Task: estimate the DFT-LDA result for Cl substituting for O (site 5 of 8) in Hf2SnGeO8 (Pm) (1 in 16) (remark: doubtful: it includes the strain energy of another functional's geometry).
Answer: substitution energy E<sub>sub</sub> 4.26 eV

Q: What does PET-OMat-S+D3(BJ) (machine-learned potential) give for Bi substituting for Ag in delafossite AgInO2 (R-3m) (1 in 7)?
A: The substitution energy E<sub>sub</sub> is 0.03 eV.

Task: estimate the HSE06 hybrid DFT result for copper on the nickel site (CuNi) in tetragonal ZrNi<sub>2</sub>Si<sub>2</sub> (I4/mmm, tetragonal) (site fraction 1/10).
Answer: substitution energy E<sub>sub</sub> 0.77 eV

Q: What does rVV10 give for Nb substituting for Ta in HfTaSe (P4/nmm) (1 in 8)?
A: The substitution energy E<sub>sub</sub> is -0.10 eV.

Task: estimate the DFT (PBEsol) result for cadmium on the gold site (CdAu) in tetragonal Ca<sub>2</sub>Pd<sub>3</sub>AuSi<sub>4</sub> (P-4m2, tetragonal) (site fraction 1/4).
Answer: substitution energy E<sub>sub</sub> 0.90 eV

Q: What does PET-OMAD-S (machine-learned potential) give for zinc on the aluminum site (ZnAl) (site 3 of 4) in monoclinic Ru<sub>5</sub>Rh<sub>2</sub>Al<sub>7</sub> (P2/m, monoclinic) (site fraction 1/14)?
A: The substitution energy E<sub>sub</sub> is 1.62 eV.

Q: What does DFT-LDA give for lead on the magnesium site (PbMg) in spinel Mg<sub>2</sub>GeO<sub>4</sub> (site fraction 1/16) (remark: doubtful: it includes the strain energy of another functional's geometry)?
A: The substitution energy E<sub>sub</sub> is 6.38 eV.

Task: estimate the vdW-DF-C09 result for Nb substituting for Ta in LaTa4O12 (Im-3m) (1 in 8) (remark: doubtful: it includes the strain energy of another functional's geometry).
Answer: substitution energy E<sub>sub</sub> 0.77 eV

Task: estimate the DFT (PBEsol) result for mercury on the gallium site (HgGa) in hexagonal SrPtGa (P6<sub>3</sub>/mmc, hexagonal) (site fraction 1/8).
Answer: substitution energy E<sub>sub</sub> 0.55 eV

Task: estimate the PET-OMAD-S (machine-learned potential) result for hafnium on the yttrium site (HfY) (8-fold site) in hexagonal Y<sub>5</sub>Ge<sub>3</sub> (P6<sub>3</sub>/mcm, hexagonal) (site fraction 1/20).
Answer: substitution energy E<sub>sub</sub> 0.61 eV

Q: What does HSE06 hybrid DFT give for antimony on the phosphorus site (SbP) (next to 1 B) in trigonal Al<sub>2</sub>BP<sub>2</sub>As (P3m1, trigonal) (site fraction 1/18) (remark: doubtful: it includes the strain energy of another functional's geometry)?
A: The substitution energy E<sub>sub</sub> is 2.21 eV.

Q: What does PET-MAD-S 1.6 (machine-learned potential) give for silicon on the phosphorus site (SiP) (site 3 of 4) in monoclinic ordered InP<sub>0.5</sub>As<sub>0.25</sub>Sb<sub>0.25</sub> (Cm, monoclinic) (site fraction 1/8)?
A: The substitution energy E<sub>sub</sub> is 1.41 eV.

Task: estimate the PET-OMat-S+D3(BJ) (machine-learned potential) result for zinc on the copper site (ZnCu) in orthorhombic CuInHfSe<sub>4</sub> (Imma, orthorhombic) (site fraction 1/4).
Answer: substitution energy E<sub>sub</sub> -0.57 eV

Task: estimate the HSE06 hybrid DFT result for Al substituting for Ge (site 5 of 5) in Ge13Si (R3) (1 in 52) (remark: doubtful).
Answer: substitution energy E<sub>sub</sub> 0.54 eV

Task: estimate the PET-OMAD-S (machine-learned potential) result for Au substituting for Sb in SnSb2Te4 (R-3m) (1 in 8) (remark: doubtful: it includes the strain energy of another functional's geometry).
Answer: substitution energy E<sub>sub</sub> 0.55 eV

Task: estimate the HSE06+D3(BJ) result for a gold-on-tellurium substitution in h-gallium telluride (1 out of 16) (remark: doubtful: it includes the strain energy of another functional's geometry).
Answer: substitution energy E<sub>sub</sub> 2.19 eV

Q: What does HSE06 hybrid DFT give for germanium on the gallium site (GeGa) (5-fold site) in monoclinic ScPdGa<sub>4</sub> (P2<sub>1</sub>/m, monoclinic) (site fraction 1/16)?
A: The substitution energy E<sub>sub</sub> is 0.57 eV.

Task: estimate the HSE06 hybrid DFT result for indium on the platinum site (InPt) (next to 6 Te) in mitrofanovite Pt<sub>3</sub>Te<sub>4</sub> (site fraction 1/12) (remark: doubtful: it includes the strain energy of another functional's geometry).
Answer: substitution energy E<sub>sub</sub> 1.32 eV

Q: What does r2SCAN meta-GGA give for scandium on the gallium site (ScGa) in wolframite-type GaTaO<sub>4</sub> (site fraction 1/4)?
A: The substitution energy E<sub>sub</sub> is -4.59 eV.

Task: estimate the DFT-LDA result for tin on the germanium site (SnGe) in tetragonal ZrGeO<sub>4</sub> (I4<sub>1</sub>/a, tetragonal) (site fraction 1/4) (remark: doubtful: it includes the strain energy of another functional's geometry).
Answer: substitution energy E<sub>sub</sub> 0.43 eV

Task: estimate the r2SCAN meta-GGA result for phosphorus on the oxygen site (PO) in hexagonal ZrO (site fraction 1/18).
Answer: substitution energy E<sub>sub</sub> 5.42 eV

Task: estimate the DFT (PBEsol) result for antimony on the tellurium site (SbTe) (site 3 of 4) in monoclinic ordered Hg<sub>0.4</sub>Zn<sub>0.6</sub>Se<sub>0.2</sub>Te<sub>0.8</sub> (Cm, monoclinic) (site fraction 1/12).
Answer: substitution energy E<sub>sub</sub> 1.15 eV

Task: estimate the TM result for niobium at a substitutional site (NbIr) in tetragonal Ir (I4/mmm, tetragonal) (site fraction 1/36) (remark: doubtful: it includes the strain energy of another functional's geometry).
Answer: substitution energy E<sub>sub</sub> -2.01 eV

Task: estimate the DFT (PBEsol) result for Zn substituting for Cd (site 5 of 6) in Cd6Se5Te (Pm) (1 in 12).
Answer: substitution energy E<sub>sub</sub> -0.07 eV